First-principles data

InGaZnO4 in the amorphous phase, Zn atom (bonded to 5 O; 3.93 Å from the defect) at interstitial H (charge +1; as a hydroxyl; nearest metals Zn at 2.5 Å, Ga at 2.5 Å, In at 2.6 Å, In at 3.4 Å and In at 3.4 Å)
functional: LAK on r2SCAN geometries
remark: such values missed their lab check; a learned potential made the glass
C_Q(⁶⁷Zn): 14.3 MHz

non-crystalline In–Ga–Zn oxide with [In]:[Ga]:[Zn] = 1:3:6, Zn atom (neighbours O at 1.94, 2.00 and 2.03 Å; H at 1.67 Å; nearest metal Zn at 2.75 Å; 1.67 Å from the defect) at an O vacancy holding one H (charge +1; as H on metal; the missing O was bonded to 1 Ga and 3 Zn; nearest metals Zn at 1.8 Å, Zn at 1.9 Å, Zn at 2.3 Å, Ga at 2.8 Å and Zn at 3.3 Å)
functional: HSE06 on r2SCAN geometries
remark: such values missed their lab check; a learned potential made the glass
C_Q(⁶⁷Zn): 18.9 MHz
asymmetry parameter of the nuclear quadrupole interaction: 0.63

amorphous indium zinc oxide with an atomic In:Zn ratio of 1:3, Zn atom (bonded to 5 O at 2.01 to 2.28 Å), defect-free quenched configuration #4
functional: LAK on r2SCAN geometries
remark: such values missed their lab check; a learned potential made the glass; the sign means little, as η is near 1
C_Q(⁶⁷Zn): -14.4 MHz